r²SCAN run on Sc4Ti2In3N3 (C2/c) finished: number of electrons in occupied 3d states per Sc atom = 1.7, occupied Sc 3d band center relative to the Fermi level = -2.32 eV, number of electrons in occupied 3d states per Ti atom = 2.6, occupied Ti 3d band center relative to the Fermi level = -2.09 eV, number of electrons in occupied 5s states per In atom = 1.2, occupied In 5s band center relative to the Fermi level = -5.37 eV
r²SCAN run on PtRhMnSc (F-43m) finished: first-neighbor distance r(Mn–Rh) = 2.74 Å, first-neighbor distance r(Sc–Pt) = 2.74 Å, first-neighbor distance r(Sc–Rh) = 2.74 Å
r²SCAN run on TlAgC2O6 (R-3) finished: principal component of the electric field gradient at the thallium site = 0.52 ×10²¹ V/m², EFG asymmetry parameter η at the Tl site = 0.00, principal component of the electric field gradient at the silver site = -3.89 ×10²¹ V/m², EFG asymmetry parameter η at the Ag site = 0.00, principal component of the electric field gradient at the carbon site = 2.77 ×10²¹ V/m², EFG asymmetry parameter η at the C site = 0.00
r²SCAN run on AuPd2Sr6 (P-31m) finished: shear modulus μ = 10.7 GPa, modulus of elasticity in tension = 28.2 GPa, Poisson ratio (ν) = 0.31, mass per unit volume = 4.37 g/cm^3, bulk modulus = 25.3 GPa, A^U = 0.06
r2SCAN+rVV10 run on UY2Cs2S6 (C2/m) finished: a-axis electron effective mass = 17 m_0, b-axis electron effective mass = 29 m_0
r²SCAN run on AuGa (I4/mcm) finished: Drude plasma frequency = 3.66 eV, rms electron group velocity at EF = 8.00 ×10⁵ m/s, ρ0λ product = 32.6 ×10⁻¹⁶ Ω m², minimum plasma frequency = 3.07 eV, plasma frequency along the direction where it is highest = 4.62 eV, resistivity × MFP along the best axis = 21.9 ×10⁻¹⁶ Ω m²
r2SCAN+rVV10 run on AlSCl (C2/m) finished: b-axis electron effective mass = 0.20 m_0, electron effective mass at 10° from the normal to the ab plane = 1.9 m_0, electron effective mass at 10° from the a axis = 10 m_0
r²SCAN run on Sn4GaPt3Sr2 (P-4m2) finished: CIELAB lightness L* = 81, CIE a* = -1, CIELAB b* = 15, chroma C* = 15
r²SCAN run on Sc2Rh3Al (Cmmm) finished: g(EF) = 0.16 per eV per atom
r²SCAN run on GaYCa2O (P4/mmm) finished: solar-weighted absorptance of an optically thick sample = 55 %, light transmittance τv of a 10 nm layer = 29 %, spectral extent of optical hyperbolicity = 0.00 eV, absorptive part ε2 of the interband dielectric function averaged from 800 to 2500 nm = 16
r2SCAN+rVV10 run on C16H12CdN6S4 (P2_1/c) finished: C44 = 8.6 GPa, C55 = 10.0 GPa, C66 = 6.1 GPa, C15 = 2.0 GPa, C25 = -2.2 GPa, C35 = 3.9 GPa
r²SCAN run on NiSrSi (P2_1/c) finished: C44 = 34.8 GPa, C55 = 33.7 GPa, C66 = 34.7 GPa, C15 = -2.0 GPa, C25 = 8.0 GPa, C35 = -9.6 GPa
r2SCAN+U run on infinite-layer NiNdO2 finished: g(EF) = 0.13 per eV per atom
r²SCAN run on GaZnAgMg2 (P2_1/m) finished: number of electrons in occupied 4p states per Ga atom = 3.2, occupied Ga 4p band center relative to the Fermi level = -3.22 eV
r²SCAN run on TcGdLi4O6 (C2) finished: electron DOS effective mass = 14 m_0, effective DOS Nc (T = 300 K) = 1.3e+21 per cm³, energy separation to the next conduction band of the same spin = 0.75 eV, valence-band hole effective mass = 11 m_0, hole density-of-states effective mass = 16 m_0, hole effective density of states (Nv) at room temperature = 1.6e+21 per cm³
r²SCAN run on MgHf2C (P63/mmc) finished: atomic volume = 18.2 Å^3/atom
r²SCAN run on InIrCa4 (C2/c) finished: Ca 3d projected DOS at the Fermi level (states/eV per Ca atom) = 0.25, Ir 5d projected DOS at the Fermi level (states/eV per Ir atom) = 0.16, In 5s projected DOS at the Fermi level (states/eV per In atom) = 0.020, In 5p projected DOS at the Fermi level (states/eV per In atom) = 0.57
r²SCAN run on InY14La (Amm2) finished: Bader partial charge averaged over La sites = -0.08 e, Bader partial charge averaged over Y sites = 0.16 e, Bader partial charge averaged over In sites = -2.19 e
r²SCAN run on Al4Cu8La (I4/mmm) finished: C11 = 208 GPa, C12 = 68.5 GPa, C13 = 65.1 GPa, C33 = 196 GPa, C44 = 21.7 GPa, C66 = 41.7 GPa
r2SCAN+rVV10 run on ordered Na0.5Li0.5PuBr4 (P2/m) finished: net magnetization = 0.00 μB per atom
r2SCAN+rVV10 run on AlKTe2 (I4/mcm) finished: Al quadrupolar coupling constant CQ (absolute value) = 1.80 MHz, highest zero-field quadrupole resonance frequency of the Al nuclei = 0.541 MHz, principal component of the electric field gradient at the tellurium site = -26.3 ×10²¹ V/m², EFG asymmetry parameter η at the Te site = 0.65
HSE run on HfIn2Br6 (R-3) finished: calculated minimum direct band gap = 3.54 eV, calculated fundamental gap including spin–orbit effects = 3.30 eV, calculated smallest same-k valence-to-conduction gap with SOC = 3.50 eV
HSE run on OsPaMg2O8 (Cmmm) finished: calculated minimum direct band gap = 1.60 eV
r²SCAN run on Ga2RuSc8 (C2/m) finished: Sc 3d projected DOS at the Fermi level (states/eV per Sc atom) = 0.79, Ru 4d projected DOS at the Fermi level (states/eV per Ru atom) = 0.15, Ga 4s projected DOS at the Fermi level (states/eV per Ga atom) = 0.013, Ga 4p projected DOS at the Fermi level (states/eV per Ga atom) = 0.18